Calculated properties

Crystal & Space group & System & Method & Remark & Result \\
\hline
ordered Cs$_{0.5}$Rb$_{0.5}$LaO$_2$ & No. 187 & - & GGA-PBEsol & without LO-TO splitting & highest zone-center phonon frequency 425 cm⁻¹ \\
double perovskite TaAlSr$_2$O$_6$ & - & ε_[110] = -1%, uniaxial & SevenNet-l3i5 (machine-learned potential) & - & volume 12 Å³ per atom \\
BiAuTe & No. 15 & - & rMS-RPBEl & doubtful: it includes the strain energy of another functional's geometry & formation energy -0.1 eV per atom \\
C7H8S & P21 & at 6 GPa & HSE06+D3 & - & longest distance from H to its first shell of neighbours 1.348 Å; change in volume -24.42 % \\
SnPdZr$_6$ & No. 143 & - & PET-OMAD-S (machine-learned potential) & - & elastic constant C44 53.05 GPa; Poisson's ratio (Hill average) 0.318; longitudinal speed of sound in a polycrystal 4.580 km/s; transverse speed of sound in a polycrystal 2.366 km/s; elastic Debye temperature 287.6 K \\
Cd$_4$BeS$_5$ & No. 82 & (001) plane strained biaxially by +0.75% & GGA-PBEsol & - & volume 22 Å³ per atom \\
ordered Ge$_{0.875}$Si$_{0.125}$ & No. 8 & - & rSCAN & - & computed smallest direct gap 0.517 eV \\
Zn$_2$AgCu$_3$Si$_2$Te$_8$ & No. 5 & - & HSE & - & computed band gap 1.0 eV \\